Simulation summary

| formula | symmetry | system | method | net spin on all the Cr atoms [electrons] | net spin on all the Hf atoms [electrons] | net spin on all the O atoms [electrons] | net spin on all the Zr atoms [electrons] |
|---|---|---|---|---|---|---|---|
| HZO | Pc, no. 7 | Cr replacing Hf, polar orthorhombic polymorph, (001) planes occupied alternately by hafnium and zirconium, defect with net charge -1, electron spin 3/2 and symmetry close to C1 | DD-PBE0 on HSE06 geometries | 2.88 | 0.01 | 0.09 | 0.02 |